Calculated properties

Calculations on scandium substituting for zirconium next to nitrogen substituting for oxygen (ScZr–NO) in monoclinic ZrO2 (P21/c) (charge +1, spin 1/2, on the O site with 3 Zr at a mean 2.09 Å, about C1 symmetry, nucleus: Zr with 7 O at 2.08 to 2.28 Å, 3.14 Å from the atom with the most spin) with r²SCAN on HSE06 geometries (remark: the isotropic part is numerically unsure by about 3 MHz; the isotropic part lacks core polarization; in a test radical the isotropic part was over 25% off the all-electron value) yield a ⁹¹Zr Fermi contact term A_iso of -12.9 MHz.

With DD-PBE0 on HSE06 geometries, we obtain for tantalum substituting for hafnium next to scandium substituting for hafnium (TaHf–ScHf) in ordered Hf0.5Zr0.5O2 (Pc) (polar orthorhombic phase, Hf and Zr in alternate (001) planes, charge -1, spin 1/2, about C1 symmetry, nucleus: Zr with 7 O at 2.04 to 2.26 Å, 3.44 Å from the atom with the most spin) (remark: hardly checked against measurements for such a metal; the isotropic part is numerically unsure by about 3 MHz; the isotropic part lacks core polarization) a ⁹¹Zr Fermi contact term A_iso of -8.28 MHz.